IGZO [R3m, rhombohedral], for T = 300 K; DFT-r2SCAN; frequency below which heat is carried (50%) 63 cm-1; frequency below which heat is carried (90%) 171 cm-1
AgK2As [Cmcm, orthorhombic]; r²SCAN+rVV10; mean phonon frequency (K) 107 cm-1; mean phonon frequency (Ag) 93 cm-1; mean phonon frequency (As) 130 cm-1
Sr3BCNCl2 [Pnma, orthorhombic], for T = 600 K; DFT-r2SCAN; median speed (heat carriers along the worst direction) 1.4 km/s; median lifetime (heat carriers along the worst direction) 1.5 ps
Sc5Ge3 [P63/mcm, hexagonal]; DFT-r2SCAN; mean linear thermal expansion (1000 K) 11.8 ppm/K
BaCu2Te2 [Pnma]; r²SCAN and r²SCAN+rVV10; static permittivity 16.2
hexagonal lanthanum oxysulphide [P-3m1, trigonal], valence-band holes; r²SCAN + spin-orbit coupling; Seebeck coefficient at 600 K (doping 1e+18 per cm³) 714 μV/K; Seebeck coefficient at 600 K (doping 1e+19 per cm³) 516 μV/K; Seebeck coefficient at 600 K (doping 1e+20 per cm³) 322 μV/K; Seebeck coefficient at 600 K (doping 1e+21 per cm³) 148 μV/K
Cu2Ca4BaN4 [P4/ncc, tetragonal], for T = 300 K; DFT-r2SCAN; frequency below which heat is carried (50%) 51 cm-1; frequency below which heat is carried (90%) 156 cm-1
Pt3CaP [P4/nmm, tetragonal]; PBEsol + spin-orbit coupling; resistivity at 300 K (a) 84 μΩ cm; resistivity at 300 K (c) 50 μΩ cm
La6IrO12 [R-3]; DFT-r2SCAN; vibrational free energy (50 K) 52 meV/atom; vibrational free energy (100 K) 50 meV/atom; vibrational free energy (200 K) 38 meV/atom; vibrational free energy (298 K) 18 meV/atom; vibrational free energy (600 K) -85 meV/atom; vibrational free energy (1000 K) -277 meV/atom
RuMo3Nb4 [Pmmm, orthorhombic]; DFT-r2SCAN; plasma energy (a) 6.2 eV; plasma energy (b) 6.2 eV; plasma energy (c) 5.5 eV
AlNdBa2O5 [P21, monoclinic], for T = 300 K; DFT-r2SCAN; frequency below which heat is carried (50%) 69 cm-1; frequency below which heat is carried (90%) 437 cm-1
GaMg6O8 [Fm-3m, cubic]; DFT-r2SCAN; mean phonon frequency 374 cm-1; Debye temperature of the mean phonon frequency 717 K; widest phonon gap 0 cm-1; zero point energy 69.5 meV/atom; isochoric specific heat at 298 K 0.828 J/(g K)